DFT results

When Mg2Zn3S3Te2 (space group R3m, No. 160) is calculated with PET-OMAD-S (machine-learned potential), the lowest optical-branch frequency at the BZ center (negative for an imaginary mode) is 16.73 cm⁻¹.
When the (1 1 0) surface of Co2PdNi2 (space group I4/mmm, No. 139) (film thickness 7.2 Å) is calculated with HISS, the magnetization M is 1.2 μB per atom.